Computed values

When Br trapped at a vacancy in W in Im-3m (vacancies in equilibrium, under 1 bar of Br2, if no compound forms) is calculated with r2SCAN (remark: not checked against measurements), the log10 of the equilibrium concentration of dissolved Br in atoms per host atom at 100 °C is -71.1, the log10 of the equilibrium concentration of dissolved Br in atoms per host atom at 400 °C is -41.0 and the log10 of the equilibrium concentration of dissolved Br in atoms per host atom at 800 °C is -27.0.
When interstitial Br in CuAl2 in I4/mcm (under 1 bar each of HBr and H2, if no compound forms) is calculated with r2SCAN (remark: not checked against measurements; the small cell strains the interstitial, raising its energy), the log10 of the equilibrium concentration of dissolved Br in atoms per host atom at 100 °C is -47.6, the log10 of the equilibrium concentration of dissolved Br in atoms per host atom at 400 °C is -28.9 and the log10 of the equilibrium concentration of dissolved Br in atoms per host atom at 800 °C is -20.1.
We ran PBEsol on rescaled r2SCAN geometries on the bromine interstitial in cubic NiAl in No. 221 (Br2 partial pressure of 1 bar, provided no compound precipitates) (remark: not checked against measurements; the small cell strains the interstitial, raising its energy) and found that its log10 of the equilibrium concentration of dissolved Br in atoms per host atom at 100 °C is -99.1, its log10 of the equilibrium concentration of dissolved Br in atoms per host atom at 400 °C is -56.9 and its log10 of the equilibrium concentration of dissolved Br in atoms per host atom at 800 °C is -37.2.
When the bromine interstitial in cubic Rh in No. 225 (p(HBr) = p(H2) = 1 bar, assuming no compound formation) is calculated with RPBE on rescaled r2SCAN geometries (remark: not checked against measurements; the small cell strains the interstitial, raising its energy), the log10 of the equilibrium concentration of dissolved Br in atoms per host atom at 100 °C is -104.9, the log10 of the equilibrium concentration of dissolved Br in atoms per host atom at 400 °C is -60.7 and the log10 of the equilibrium concentration of dissolved Br in atoms per host atom at 800 °C is -40.2.